Calculated properties

Al2GaIn2P5 (R3m), (11-20)-oriented surface, 8.0 Å film by PBEsol (remark: doubtful: it includes the strain energy of another functional's geometry) → surface energy 0.76 J m-2
ZnSiN2 (R3m), (11-20)-oriented surface, 9.2 Å film by PBE → surface energy 0.92 J m-2
Cd2SeTe (P3m1), (11-20)-oriented surface, 11.3 Å film by PBEsol → ionization energy 5.49 eV
BaCr2As2 (I4/mmm) by PBEsol (remark: not the ground state) → magnetic moment 0.73 μ_B/atom
TaZrN2 (P-6m2), hafnium at the zirconium position, 1 in 9 by PBEsol → length of lattice vector a 3.036 Å, lattice parameter c 5.525 Å, average nearest-neighbor distance at the 6-coordinate dopant site 2.254 Å, change in cell volume per atom -0.205 %
NbPSe (Immm), (100)-oriented surface, 8.6 Å film by r2SCAN → E_vac − EF 4.97 eV
PtZr, film with its surfaces parallel to the (001) planes, about 8 Å thick by PBE → E_vac − EF 4.08 eV
SnZnCu2S4 (I-42m) by r2SCAN → calculated largest eigenvalue gap in the neighborhood of the Fermi level 0.364 eV, calculated energy gap between occupied and unoccupied states 0.364 eV
gamma-GaSe (R3m), two-dimensional (2D) nanosheet, 3 layers by rev-vdW-DF2 → average electron effective mass 0.13 m₀
Zn5MgS2Se3Te (Pm) by r2SCAN → ΔEf -0.90 eV/atom
Al2YN3 (Cmc21), (110)-oriented surface, 5.0 Å film by rev-vdW-DF2 → ionization energy 3.73 eV
GeCSi6 (Cm), (010)-oriented surface, 7.3 Å film by r2SCAN → electron affinity (EA) 4.99 eV